Simulation summary

- MnCoPt3Ni3 (space group P-4m2), neutral Pt_Ni center (next to 2 Co, 2 Mn, 2 Ni and 6 Pt), 32-atom supercell: DFT-LDA density of states N(E) averaged over approximately EF ± 0.4 eV 1.340 states/eV per atom, degree of spin polarisation around EF 40.60 %, largest atomic spin magnetic moment 2.838 μ_B
- hcp Y (space group P6_3/mmc), neutral V_Y center, 36-atom supercell: r2SCAN meta-GGA density of states N(E) averaged over approximately EF ± 0.4 eV 1.650 states/eV per atom